Computed values

K2AgCuF6 [I4/mmm], neutral Cu interstitial, 30-atom cell, from the pure elements; PET-OMat-S (machine-learned potential); defect formation energy: 0.51 eV
Ag1 Al3 Ge2 Sc3 [P31m], neutral aluminum-site vacancy (V_Al), 27 atoms per supercell, pure elements as reference; DFT (LDA) (remark: doubtful: it includes the strain energy of another functional's geometry); defect formation energy: 1.18 eV
Bi1 Sc4 Se2 [P2₁/m], neutral scandium-site vacancy (V_Sc) (8-fold site), 28 atoms per supercell, pure elements as reference; DFT-PBEsol; defect formation energy: 1.48 eV
TiMoNi2Al4 [Pmm2], neutral Ni vacancy (next to 6 Al, 4 Ni and 2 Ti), 32-atom cell, from the pure elements; DFT-HSE06 (remark: doubtful: it includes the strain energy of another functional's geometry); defect formation energy: 1.29 eV
Al2 Ga4 P3 Sb3 [P3m1], neutral gallium antisite on the aluminum site (Ga_Al) (next to 3 P and 1 Sb), 36 atoms per supercell, pure elements as reference; DFT-HSE06 (remark: doubtful: it includes the strain energy of another functional's geometry); defect formation energy: 0.37 eV
Pt2 Se8 Sn1 Ta1 [Pm], neutral interstitial tantalum (Taᵢ), 24 atoms per supercell, pure elements as reference; r2SCAN+D3(BJ); defect formation energy: 0.65 eV
NbVI6 [P-31m], neutral V interstitial, 24-atom cell, from the pure elements; rVV10; defect formation energy: 0.60 eV
Ni31 Si12 [P321], neutral silicon-site vacancy (V_Si) (site 5 of 5), Si-rich case, periodic cell with 43 atoms; DFT (LDA) (remark: doubtful: it includes the strain energy of another functional's geometry); defect formation energy: 3.27 eV
Ba3 Hf2 O9 Zr1 [P3̄m1], neutral barium-site vacancy (V_Ba) (site 2 of 2), 45 atoms per supercell, pure elements as reference; DFT-PBEsol; defect formation energy: 8.71 eV
B1 Ga1 La1 Ni3 [P3̄1m], neutral gallium antisite on the boron site (Ga_B), 36 atoms per supercell, pure elements as reference; DFT-r2SCAN; defect formation energy: 1.15 eV
Rh6 V1 Zr1 [P4/mmm], neutral rhodium antisite on the vanadium site (Rh_V), 32 atoms per supercell, pure elements as reference; DFT-HSE06 (remark: doubtful: it includes the strain energy of another functional's geometry); defect formation energy: 2.67 eV
Mo1 N2 Zr1 [P6̄m2], neutral nitrogen-site vacancy (V_N) (next to 2 Mo and 3 Zr), 32 atoms per supercell, pure elements as reference; DFT-r2SCAN; defect formation energy: 1.98 eV
Cd2 Cs2 Po2 S1 [C2/m], neutral interstitial sulfur (Sᵢ), 28 atoms per supercell, pure elements as reference; PBEsol+D3(BJ) (remark: doubtful: it includes the strain energy of another functional's geometry); defect formation energy: 0.45 eV
SrCaIr2Si2 [P4mm], neutral Ir vacancy, 24-atom cell, from the pure elements; OFR2 (remark: doubtful: it includes the strain energy of another functional's geometry); defect formation energy: 2.31 eV
La1 Rb1 S2 [R3̄m], neutral lanthanum-site vacancy (V_La), 28 atoms per supercell, pure elements as reference; DFT-HSE06 (remark: doubtful: it includes the strain energy of another functional's geometry); defect formation energy: 11.26 eV
Al4 N8 Sc3 Y1 [Cm], neutral nitrogen-site vacancy (V_N) (site 6 of 8), 48 atoms per supercell, pure elements as reference; DFT-PBEsol; defect formation energy: 3.92 eV
O6 Pb1 Sr2 Ti1 [P2₁/c], neutral oxygen-site vacancy (V_O) (site 1 of 3), 40 atoms per supercell, pure elements as reference; DFT-PBEsol; defect formation energy: 2.28 eV
Ag1 Cu3 In1 [P1̄], neutral copper antisite on the indium site (Cu_In), 30 atoms per supercell, pure elements as reference; MACE-MPA-0 (machine-learned potential); defect formation energy: 0.22 eV
Co1 Ir2 Sc3 Sn3 [P6̄2m], neutral tin-site vacancy (V_Sn), 27 atoms per supercell, pure elements as reference; DFT-r2SCAN; defect formation energy: 2.77 eV
Nb2Ru3Ni3Al4 [P1], neutral Ni-on-Ru antisite (site 2 of 3), 36-atom cell, from the pure elements; BEEF-vdW (remark: doubtful: it includes the strain energy of another functional's geometry); defect formation energy: 0.47 eV
As1 Ga1 Pt5 [P4/mmm], neutral hydrogen at an interstitial site (Hᵢ), 28 atoms per supercell, pure elements as reference; PET-OMat-S (machine-learned potential); defect formation energy: 1.81 eV
Ga1 In3 S2 Se2 [Cm], neutral interstitial sulfur (Sᵢ), 24 atoms per supercell, pure elements as reference; DFT (LDA) (remark: doubtful: it includes the strain energy of another functional's geometry); defect formation energy: 0.76 eV
V3Ta2NbC6 [P4mm], neutral V vacancy (site 3 of 3), 48-atom cell, from the pure elements; DFT-PBEsol; defect formation energy: 4.70 eV
Al3 Hf1 Zr12 [P4/mmm], neutral hafnium antisite on the aluminum site (Hf_Al) (site 1 of 2), 32 atoms per supercell, pure elements as reference; DFT-r2SCAN; defect formation energy: 1.90 eV
HfNbCSn [P-3m1], neutral Hf vacancy, 32-atom cell, from the pure elements; mBEEF (remark: doubtful: it includes the strain energy of another functional's geometry); defect formation energy: 3.95 eV
Mg5NiO6 [C2/m], neutral O vacancy (site 1 of 2), 36-atom cell, from the pure elements; DFT-HSE06 (remark: doubtful: it includes the strain energy of another functional's geometry); defect formation energy: 6.40 eV
Mg6 Sr2 Zn3 [P31m], neutral strontium-site vacancy (V_Sr), 33 atoms per supercell, pure elements as reference; DFT-PBEsol; defect formation energy: 2.60 eV
Bi3 Ca9 N2 [P3̄m1], neutral calcium-site vacancy (V_Ca) (13-fold site), 28 atoms per supercell, pure elements as reference; SCAN+rVV10 (remark: doubtful: it includes the strain energy of another functional's geometry); defect formation energy: 0.72 eV
ordered Cd₀.₇₅Zn₀.₂₅S [Cc], neutral hydrogen at an interstitial site (Hᵢ), 32 atoms per supercell, pure elements as reference; MACE-MPA-0 (machine-learned potential); defect formation energy: 1.06 eV
Ga1 N3 Zr4 [P6₃/mmc], neutral zirconium-site vacancy (V_Zr) (3-fold site), 48 atoms per supercell, pure elements as reference; SevenNet-l3i5 (machine-learned potential); defect formation energy: 2.93 eV
Cd1 Hg1 S1 Te1 [Pm], neutral cadmium-site vacancy (V_Cd) (next to 2 S and 2 Te), 24 atoms per supercell, pure elements as reference; DFT-r2SCAN; defect formation energy: 2.91 eV
In1 N3 Sc2 [Pmmm], neutral nitrogen-site vacancy (V_N) (site 1 of 4), 24 atoms per supercell, pure elements as reference; DFT-r2SCAN; defect formation energy: 3.12 eV